According to HSE06, Al2TiO5 (aluminum titanate) [Pnnm] has a longest Ti bond length in the first coordination shell of 1.814 Å.
According to r2SCAN, h-TiAl2 (at 3 GPa) has a longest Ti bond length in the first coordination shell of 2.963 Å and a relative change in volume ΔV/V0 of -2.405 %.
At the r2SCAN level, TiNb4N5 [C2/m] (at 6 GPa) shows a longest Ti bond length in the first coordination shell of 2.104 Å and a relative change in volume ΔV/V0 of -1.926 %.
At the r2SCAN level, TiGa2 [Cmmm] (-1.2% uniaxial strain parallel to [010]) shows a longest Ti bond length in the first coordination shell of 3.033 Å and a mean transverse strain ε_trans of 0.297 %.
At the r2SCAN level, ZrTi2PdSi4 [Pm] (ε_biax = +0.8% in the (010) plane) shows a longest Ti bond length in the first coordination shell of 3.039 Å and a relative change in the (010) interplanar spacing of -0.675 %.
At the r2SCAN level, B27-titanium monoboride (ε_biax = +2.4% in the (010) plane) shows a longest Ti bond length in the first coordination shell of 2.630 Å and a relative change in the (010) interplanar spacing of -0.576 %.
At the r2SCAN level, TiW2Al6 [C222] (at 12 GPa) shows a longest Ti bond length in the first coordination shell of 2.762 Å and a relative change in volume ΔV/V0 of -6.871 %.
At the r2SCAN level, CaTi2O4 [Cmcm] shows a longest Ti bond length in the first coordination shell of 2.120 Å.
At the r2SCAN level, TiV2W [Immm] (-2% biaxial strain in the (100) plane) shows a longest Ti bond length in the first coordination shell of 3.158 Å and a relative change in the (100) interplanar spacing of 1.960 %.
At the r²SCAN+D3(BJ) level, TiMo3Se6Te2 [Imm2] (at 4 GPa) shows a longest Ti bond length in the first coordination shell of 2.560 Å and a relative change in volume ΔV/V0 of -7.287 %.
According to r²SCAN+D3(BJ), TiVPtS6 [Cm] (ε_biax = -2% in the (010) plane) has a longest Ti bond length in the first coordination shell of 2.492 Å and a relative change in the (010) interplanar spacing of 0.641 %.
At the r2SCAN level, Ti3MoSi4 [Pmmm] (-3% biaxial strain in the (001) plane) shows a longest Ti bond length in the first coordination shell of 2.872 Å and a relative change in the (001) interplanar spacing of 3.305 %.